DFT (r2SCAN) run on orthorhombic NaSrBN2 (Aem2) finished: volume = 16 A^3/atom
r2SCAN+rVV10 run on anti-K2NiF4-type Sr4Sb2O finished: volume = 30 A^3/atom
rev-vdW-DF2 run on trigonal Hg3NbF6 (P-31m) finished: volume = 17 A^3/atom
DFT (r2SCAN) run on trigonal MgAu2Al2 (P-3m1) finished: volume = 18 A^3/atom